With r2SCAN+rVV10, we obtain for a slab model of the orthorhombic Pca21 HfO2 (111) surface (free-standing, 10 cation layers) (spontaneous polarization along c, positive termination takes up 1 OH⁻ and negative termination 1 H⁺, both per 45 Å²) (remark: not checked against measurements) a spacing between cation layers 7 and 8 (counted from the polarization's positive face) of 2.938 Å, a spacing between cation layers 8 and 9 (counted from the polarization's positive face) of 2.943 Å and a spacing between cation layers 9 and 10 (counted from the polarization's positive face) of 2.927 Å.